Computed values

ErCoGe2 (Cmcm, #63) was studied in r2SCAN (remark: 4f moments left out), where its net moment equals 0.00 μB per atom.

TlIBr2 (R-3m) was studied in r²SCAN+rVV10, where its net moment equals 0.00 μB per atom.